Simulation summary

freestanding (101)-oriented tetragonal HfO2 (P42/nmc) thin film with a thickness of 6 cation layers, orientation referred to a 3.6 Å × 3.6 Å × 5.2 Å cell, uncovered faces, each 45 Å² cell containing 2 Sm in place of central-layer Hf plus 1 O vacancy by LDA on r2SCAN+rVV10 geometries (remark: not checked against measurements; the doped film is only metastable) -> solution energy (taking up bixbyite Sm2O3 and giving off monoclinic HfO2) -0.250 eV per Sm, size of the change in the vacuum-level discontinuity caused by doping 0.41 eV